Simulation summary

According to GGA-PBEsol, K2CeAg2S4 (space group C2/m, monoclinic) (uniaxially strained by -3% along [001]) has a calculated direct gap E_g,dir of 0.540 eV.
According to HLE16, C9H5N (space group P-1) (+0.75% biaxial strain in the (001) plane) has a calculated direct gap E_g,dir of 3.155 eV.